monoclinic Ag3Pd8 [C2/m]
functional: v2-sregTM
density of states within about 0.4 eV of the Fermi level: 1.238 states/eV per atom

trigonal Zn2Au2Ba3P4 [P-3m1], at a pressure of 8 GPa
functional: LDA
density of states within about 0.4 eV of the Fermi level: 0.163 states/eV per atom